Simulation summary

1. neutral As atom interacting with a neutral Ag atom in vacuum, lowest electronic state found, positive if the Ag end is positive: scalar-relativistic r²SCAN dipole moment (0.3 Å apart) -1.70 D, dipole moment (0.4 Å apart) -1.67 D, dipole moment (0.45 Å apart) -1.80 D, dipole moment (0.5 Å apart) -1.04 D, dipole moment (0.6 Å apart) -1.54 D, dipole moment (0.7 Å apart) -1.83 D
2. gaseous TiF3(NMe2)⁻, doublet, anion of: (dimethylamido)trifluorotitanium: ωB97X-D3(BJ) Hirshfeld charge on the Ti atom 0.44 e, least positive Hirshfeld charge on one F atom -0.37 e, most positive Hirshfeld charge on one F atom -0.36 e, Hirshfeld charge on the dimethylamido ligand -0.34 e, Hirshfeld spin population on the Ti atom 0.90, lowest Hirshfeld spin population on one F atom 0.01
3. gallium in Cmcm: DFT (PBEsol) (remark: not checked against measurements; the lattice has imaginary phonons at 295 K in one or more functionals) Fermi surface area summed over both spins 45.0 Å⁻², mean Fermi velocity 16.1 ×10⁵ m/s, density of states at the Fermi level 0.332 states/(eV atom)
4. 2H-molybdenum disulfide in P6₃/mmc, Al-on-Mo substitution (AlMo), in the growth that favours it most, with chemical potentials relative to the elements of -3.15 eV for Al and -2.97 eV for Mo: r²SCAN+rVV10 with HSE06 band edges (remark: not checked against measurements) formation energy with Fermi level at valence band top (charge 0) 3.31 eV, formation energy with Fermi level at valence band top (charge -1) 3.73 eV, formation energy with Fermi level in mid gap 2.99 eV
5. monoclinic hafnium oxide in P2₁/c, interstitial Mo atom (Moᵢ), charge -1, spin 1/2, about C1 symmetry, nucleus: O with 4 Hf at 2.16 to 2.25 Å, 3.04 Å from the atom with the most spin: r²SCAN on HSE06 geometries (remark: in a test radical the isotropic part was over 25% off the all-electron value) isotropic ¹⁷O hyperfine coupling a -32.1 MHz, axial ¹⁷O hyperfine coupling b (A∥ = a + 2b) -4.45 MHz
6. amorphous Si₃N₄ slab terminated by NH₂ (4.3 nm⁻²) and NH (4.3 nm⁻²), Cl atom (bonded to Si; accepting an H bond from N; Cl-Si 2.08 Å; one of 2 alike) of intact adsorbed SiHCl3, coverage 0.86 per nm²: HSE06 ΔSCF on r²SCAN+rVV10 geometries (remark: not checked against measurements; one small patch, and a learned potential made the glass; the surface is metastable, as it has a lower form) core-level Cl 2p3/2 binding-energy shift (relative to Cl bonded to Si in gaseous SiHCl3) -2.64 eV
7. zinc oxide, Pb-on-Zn substitution (PbZn), charge +2, atom: Zn with 4 O at 1.93 to 2.07 Å, 3.3 Å from the defect: PBEsol ΔSCF on r²SCAN geometries (remark: such values missed their lab check, which had only other elements) core-level Zn 2p binding-energy shift (relative to the perfect crystal) 0.90 eV
8. gas-phase dissociative electron attachment e⁻ + BH(NEt2) → B(NEt2) + H⁻: B2GP-PLYP-D3(BJ)//ωB97X-D3(BJ) (remark: not checked against measurements) thermochemical threshold energy at 0 K 2.49 eV
9. Si on B's site beside a vacancy of N in free-standing monolayer h-BN: rev-vdW-DF2 (remark: such values missed their lab check) transition level above valence band (+2/+1) -1.67 eV, transition level relative to the vacuum level (+2/+1) -7.64 eV, transition level above valence band (+1/0) 0.33 eV, transition level relative to the vacuum level (+1/0) -5.65 eV, transition level above valence band (0/-1) 4.00 eV, transition level relative to the vacuum level (0/-1) -1.97 eV
10. hafnon (hafnium silicate), Mo-on-Si substitution (MoSi): DD-RSH-CAM (remark: a further charge may be stable) highest stable charge 2 e
11. joint attack of HF and H₃O⁺ in water that cleaves the Si–O bond of SiF₃-OGe(OH)₃ (a molecular model of SiGe oxide), 3 further explicit waters, etchant at 1 mol/L, its parts already together, associative path: ωB97M-V/C-PCM//B3LYP-D4 (remark: this method missed its lab check) Gibbs energy of the reactant complex relative to the separated reactants (25 °C) 28.8 kJ/mol, Gibbs energy of the first transition state relative to the separated reactants (Si-F forms and H transfer, 25 °C) 49.9 kJ/mol, Gibbs energy of the first intermediate relative to the separated reactants (adduct, 25 °C) 37.6 kJ/mol, Gibbs energy of the second transition state relative to the separated reactants (Si-O forms, 25 °C) 57.6 kJ/mol, Gibbs energy of the second intermediate relative to the separated reactants (adduct, 25 °C) 59.6 kJ/mol, Gibbs energy of the third intermediate relative to the separated reactants (adduct, 25 °C) 40.1 kJ/mol
12. Lu₃BC₃ in Cmcm, r2SCAN structure, axes a < b < c: r²SCAN+SOC + Boltzmann transport with a constant mean free path (remark: not checked against measurements) transverse orbital magnetoresistance Δρ/ρ (averaged over three axes, with field times mean free path at 100 T nm) 0.99 %, transverse orbital magnetoresistance Δρ/ρ (averaged over three axes, with field times mean free path at 1000 T nm) 37 %, longitudinal orbital magnetoresistance Δρ/ρ (averaged over three axes, with field times mean free path at 100 T nm) 0.11 %, longitudinal orbital magnetoresistance Δρ/ρ (averaged over three axes, with field times mean free path at 1000 T nm) 1.5 %
13. bare (110) face of tungsten, MoCl5 adsorbed on a full inhibitor layer of iodoethane (bound by EtI → C2H4* + I* + ½ H2; 2.7 per nm²), 1.48 nm² cell, gas at 10 Pa: transition-state theory on r²SCAN+rVV10 (remark: not checked against measurements; it binds more strongly between the inhibitors; the adsorbed precursor is ionized, so this holds only at about one per cell; with estimated vibrations) log10 of the equilibrium fractional coverage by the intact molecule, ignoring reactions (400 °C) -0.7
14. SiO₂ film on the Si(111) substrate, O atom (bonded to 2 Si at 1.60 to 1.66 Å with an angle of 150°; 3.7 Å from the defect's centre; 0.9 Å into the amorphous SiO2 from the interface) at a Si dangling bond (backed by three Si, a centre of the Pb family) (charge -1; 0.3 Å into the Si from the interface) in a stack: r²SCAN ΔSCF on HSE06 geometries (remark: atoms' shifts narrowly missed their lab check; one small model of the interface) core-level O 1s binding-energy shift (relative to the same atom without the defect) -0.42 eV
15. Si(100)-(2×1) with one Si–NH₂ and one Si–H per dimer and all Si–NH₂ sites along the same edge of the row, reaction C4H9S* → C4H8 + SH* at a full inhibitor layer of butanethiol (bound by BuSH + NH2* → C4H9S* + NH3; 3.4 per nm²), 1.18 nm² cell: r²SCAN+rVV10 H-S distance at the transition state (a bond that the reaction forms) 1.92 Å, S-C distance at the transition state (a bond that the reaction breaks) 2.78 Å, C-H distance at the transition state (a bond that the reaction breaks) 1.26 Å, lower bound on the transition state's imaginary frequency 1227 cm-1, zero-point correction to the activation barrier -0.24 eV
16. amorphous Ga2O3, Ga atom (neighbours O at 1.87, 1.88, 1.95 and 2.01 Å; H at 2.12 Å; nearest metal Ga at 2.63 Å; 1.9 Å from the defect) at an O vacancy holding one H (charge 0; as H on metal; the missing O was bonded to 3 Ga; nearest metals Ga at 1.7 Å, Ga at 1.9 Å, Ga at 2.1 Å, Ga at 2.8 Å and Ga at 3.1 Å): LAK on r²SCAN geometries (remark: not checked against measurements; a learned potential made the glass; the isotropic part lacks core polarization; this form is never the stable one in HSE06) isotropic ⁶⁹Ga hyperfine coupling 1175 MHz, principal ⁶⁹Ga hyperfine value (smallest in size) 1137 MHz, principal ⁶⁹Ga hyperfine value (middle in size) 1140 MHz, principal ⁶⁹Ga hyperfine value (largest in size) 1248 MHz
17. amorphous HfO₂ sandwiched between Ti₃AlC(001) electrodes, mean line of the regular C atoms inside the electrode in a stack: r²SCAN ΔSCF (remark: one small model of the interface) core-level C 1s binding energy (from the Fermi level, calibrated to one measured line) 282.10 eV
18. ordered Hf₀.₅Zr₀.₅O₂ in Pc, native O interstitial (Oᵢ), polar orthorhombic phase, Hf and Zr in alternate (001) planes, charge -1, spin 1/2, about C1 symmetry, nucleus: O with 1 Zr at 2.05 Å and 2 Hf at 2.05 to 2.19 Å, 2.37 Å from the atom with the most spin: PBEsol on HSE06 geometries (remark: this charge is never the stable one) isotropic ¹⁷O hyperfine coupling a -3.50 MHz, axial ¹⁷O hyperfine coupling b (A∥ = a + 2b) -4.02 MHz, quadrupole coupling eQVzz/h of ¹⁷O 0.91 MHz, net spin on the atom (in its Voronoi cell) 0.024 electrons
19. Mo2N in I41/amd, Cu on Mo's site: RPBE on r²SCAN geometries (remark: not checked against measurements; the host's order may not be its lowest; the perfect host can distort, which makes this less sure; the ideal crystal is unstable in this method; may not be converged with the cell's size) solution energy (against bulk Cu and bulk Mo) 0.46 eV
20. amorphous InGaZnO₄, Ga atom (bonded to 4 O; 2.98 Å from the defect) at interstitial H (charge -1; as a hydroxyl; nearest metals Zn at 2.5 Å, Ga at 2.6 Å, Ga at 2.6 Å, Zn at 2.7 Å and In at 3.0 Å): DFT (r2SCAN) (remark: such values missed their lab check; a learned potential made the glass; it may ionize in a larger cell; metals trap two of the electrons, and in HSE06 such forms are almost never as stable as charge +1; includes a lasting rearrangement of the glass) quadrupole coupling C_Q of ⁷¹Ga 18.8 MHz, field-gradient asymmetry η 0.44
21. bixbyite-structure In₂O₃(111) fluorinated to 3.4 F per nm², top In atom (originally bonded to 3 O and 3 F) carrying 3 Cl (the surface has 3 F fewer), 1.78 nm² cell: r²SCAN+rVV10 (remark: a state may be metastable) Bader charge of the In atom 1.85 e, total Bader charge of the ligands -1.85 e, outward displacement of the In atom 0.05 Å, length of the In atom's shortest bond to the surface 2.10 Å, number of the In atom's remaining bonds to the surface 3
22. N on O's site in amorphous In-Ga-Zn oxide (In:Ga:Zn = 1:3:2), at an O site originally bonded to Ga at 1.85 Å, In at 2.09 Å, In at 2.09 Å: DFT (r2SCAN) (remark: a learned potential made the glass; not checked against measurements, and a related check on crystals missed; one site in one model) reaction energy of filling the O vacancy (negative if favourable) (from ½N2, charge 0 when empty and -1 when filled, Fermi level at the conduction band minimum) 0.55 eV, reaction energy of filling the O vacancy (negative if favourable) (from ½N2, charge +2 when empty and -1 when filled, Fermi level at the conduction band minimum) 0.80 eV
23. methylated amorphous SiO2 (a model of SiOCH), with 2.8 Si-CH3 and 1.4 OH per nm², carrying the product of O-H* + Ru(dmbd)(CO)3 → O-Ru(CO)3(dmbd·H)*, reaction Ru(CO)3(dmbd·H)* + H2 → RuH(CO)3* + dmbd·H2, 1.45 nm² cell: r²SCAN+rVV10 (remark: one patch of a glass that a learned potential made; the slab may have a lower form) length of the new Ru-H bond in the product 1.61 Å
24. TiN(111), with a full layer of O in the places of the next N, and H on one O in three, surface N atom (bonded to 6 Ti; 2.3 Å below the surface's top heavy atom; one of 12 alike): r²SCAN+rVV10 (remark: an idealized termination) shortest bond length N-Ti 2.03 Å, longest bond length N-Ti 2.13 Å